Simulation summary

Formula & Symmetry & Functional & Result \\
\hline
ZnFeGeO$_{4}$ & #91 & r2SCAN+U & zz component of the Ge electric-field-gradient tensor in its principal axis system 0.88 ×10²¹ V/m²; electric field gradient asymmetry η at the germanium nucleus 0.34; abs(C$_{Q}$) for Ge 4.19 MHz; highest Ge NQR frequency 0.691 MHz \\
hilgardite-type Ca$_{2}$B$_{5}$O$_{9}$Br & - & r2SCAN meta-GGA & hole effective mass along a 3.9 mₑ; m*$_{h}$,b 9.6 mₑ; hole effective mass along the c axis 15 mₑ \\
barium copper scandium selenide BaCuScSe$_{3}$ & #11 & r2SCAN+rVV10 & VB1–VB2 splitting 0.21 eV \\
Ba$_{2}$ZnSi$_{2}$O$_{7}$ & #15 & HSE06 hybrid DFT & calculated bandgap 5.92 eV \\
barium manganese tantalum oxide Ba$_{3}$MnTa$_{2}$O$_{9}$ & #164 & r2SCAN+U & electron effective mass 1.10 mₑ \\
tantalum vanadium boride TaVB & #62 & r2SCAN meta-GGA & unscreened Drude plasma energy 3.49 eV; smallest principal Drude plasma energy ħω_p 2.86 eV; energy of the lowest-lying plasmon 22.48 eV; fraction of incident sunlight absorbed by an opaque specimen 43 %; fraction of daylight transmitted by a 10-nm-thick film 21 %; spectral width of the hyperbolic regime 0.00 eV \\
C$_{5}$H$_{6}$AgClN$_{4}$O$_{6}$ & #2 & r2SCAN+rVV10 & DOS effective mass m$_{d}$* of the conduction band 11 mₑ; effective density of states in the conduction band at 300 K 9.6e+20 cm^-3; E$_{CB2}$ − E$_{CB1}$ 0.21 eV; effective hole mass 23 mₑ; valence band DOS mass 13 mₑ; effective density of states in the valence band at 300 K 1.2e+21 cm^-3 \\
strontium magnesium palladium germanide Sr$_{2}$MgPd$_{4}$Ge$_{3}$ & #115 & r2SCAN meta-GGA & Pd 4d PDOS per atom integrated over occupied states 9.4; centre of gravity of the occupied Pd 4d states with respect to the Fermi energy -3.43 eV; Ge 4s PDOS per atom integrated over occupied states 1.6; centre of gravity of the occupied Ge 4s states with respect to the Fermi energy -8.73 eV; Ge 4p PDOS per atom integrated over occupied states 3.2; centre of gravity of the occupied Ge 4p states with respect to the Fermi energy -2.92 eV \\
Sc$_{6}$C$_{2}$Bi$_{3}$ & #139 & r2SCAN meta-GGA & L* (CIELAB colour) 70; a* coordinate in CIELAB color space 1; CIELAB b* (+ yellow, − blue) -4; CIELAB chroma C* 4 \\
potassium barium zinc oxide K$_{2}$BaZn$_{2}$O$_{4}$ & #12 & r2SCAN shifted to the HSE06 gap & refractive index at 589 nm in a direction 14° from the a axis 1.77; n (E ∥ b, λ = 589 nm) 1.82; n at 589 nm along the indicatrix axis 54° from the crystallographic c axis 1.88 \\
Ba$_{2}$Sr$_{3}$Zn$_{7}$ intermetallic & #189 & r2SCAN meta-GGA & smallest zinc–zinc separation d$_{min}$ 2.52 Å; NN Sr–Zn separation 3.31 Å; NN Ba–Zn separation 3.58 Å \\
Ti$_{4}$MnRh$_{5}$ intermetallic & #123 & r2SCAN meta-GGA & local magnetic moment on Mn 4.07 Bohr magnetons \\
Rb$_{2}$Ga$_{2}$O(BO$_{3}$)$_{2}$ & #14 & HSE06 hybrid DFT & calculated bandgap 5.62 eV \\
calcium nickel rhodium germanide CaNiRhGe$_{2}$ & #119 & r2SCAN meta-GGA & abs(C$_{Q}$) for Ni 4.30 MHz; highest Ni NQR frequency 2.15 MHz; zz component of the Rh electric-field-gradient tensor in its principal axis system -3.33 ×10²¹ V/m²; electric field gradient asymmetry η at the rhodium nucleus 0.00; zz component of the Ge electric-field-gradient tensor in its principal axis system 5.11 ×10²¹ V/m²; electric field gradient asymmetry η at the germanium nucleus 0.78 \\
magnesium manganese chromium oxide MgMn$_{3}$CrO$_{8}$ & #12 & r2SCAN+U & zz component of the Mg electric-field-gradient tensor in its principal axis system 1.40 ×10²¹ V/m²; electric field gradient asymmetry η at the magnesium nucleus 0.06; abs(C$_{Q}$) for Mg 6.74 MHz; highest Mg NQR frequency 2.02 MHz; zz component of the Cr electric-field-gradient tensor in its principal axis system -0.88 ×10²¹ V/m²; electric field gradient asymmetry η at the chromium nucleus 0.49 \\
NiP4 & C2/m & r2SCAN meta-GGA & zz component of the Ni electric-field-gradient tensor in its principal axis system 3.71 ×10²¹ V/m²; electric field gradient asymmetry η at the nickel nucleus 0.09; abs(C$_{Q}$) for Ni 14.6 MHz; highest Ni NQR frequency 7.29 MHz \\